{"formula": "α-cristobalite SiO₂(101) terminated by 4.9 non-geminal single silanol groups per nm²", "case": "reaction O-WF5* + BH3 → O-WHF4* + BH2F (ligand swap with a co-reactant; following O-H* + WF6 → O-WF5* + HF; the grafted W is bonded to one O of the surface), surface supercell of 1.63 nm²", "xc": "transition-state theory on rev-vdW-DF2//r2SCAN+rVV10", "remark": "not checked against measurements; a higher saddle may lie on the way; a lower path may exist; the products lie above the transition state", "log10 of the rate constant of crossing the barrier in s⁻¹ (from the adsorbed state, 300 °C)": 4.1, "log10 of the rate constant of crossing the barrier in s⁻¹ (from the adsorbed state, 400 °C)": 5.3}
{"formula": "Si-O bond breaking by H2O, with assistance from H₃PO₄, in the water-solvated Si(OH)₃-OSi(OH)₂F cluster model of SiO₂", "case": "microsolvated by 3 extra waters, 1 mol/L etchant, associative route", "xc": "ωB97M-V/SMD//B3LYP-D4", "remark": "this method missed its lab check", "Gibbs energy barrier at 25 °C (largest rise from the reactants or any minimum reached first) [kJ/mol]": 66.9, "log10 of the Eyring rate per bond in s⁻¹ (25 °C, 1 mol/L of etchant)": 1.1, "log10 of the second-order Eyring rate constant per bond in L mol⁻¹ s⁻¹ (25 °C, dilute limit)": 1.1}
{"formula": "cassiterite (SnO₂)", "case": "rhodium replacing tin, charge 0, spin 1/2, about D2h symmetry, nucleus: O with 1 Rh at 2.01 Å and 2 Sn at 2.06 to 2.07 Å, 2.01 Å from the atom with the most spin, mean of 4 alike", "xc": "HSE", "isotropic ¹⁷O hyperfine coupling a [MHz]": -2.18, "axial ¹⁷O hyperfine coupling b (A∥ = a + 2b) [MHz]": -5.25, "quadrupole coupling eQVzz/h of ¹⁷O [MHz]": 7.54, "field-gradient asymmetry η": 0.40, "net spin on the atom (in its Voronoi cell) [electrons]": 0.021, "net p spin on the atom (in its PAW sphere) [electrons]": 0.016}
{"formula": "monoclinic ZrO₂", "sg": "P2₁/c", "case": "magnesium replacing zirconium neighboring fluorine replacing oxygen, charge 0, spin 1/2, on the O site with 3 Zr at a mean 2.09 Å, about C1 symmetry, nucleus: F with 1 Mg at 2.06 Å and 2 Zr at 2.16 to 2.26 Å, part of the defect, 2.74 Å from the atom with the most spin", "xc": "r2SCAN on HSE06 geometries", "remark": "this charge is never the stable one", "net spin on the atom (in its Voronoi cell) [electrons]": 0.002}